First-principles data

With r2SCAN+rVV10, we obtain for an inhibitor layer of 3-hexyne (bound by hexyne + H* → C6H11*) on amorphous SiO2 with 4.1 OH per nm² (1.45 nm² cell, 0.7 molecules per nm²) (remark: one patch of a glass that a learned potential made; the slab has a lower form; this layer may not form) a projected vdW area of the molecules per unit surface area, overlaps counted once of 0.23, a diameter of the largest gap in the layer of 8.8 Å and an average adsorbate height above the surface (to the top atom of each molecule) of 3.1 Å.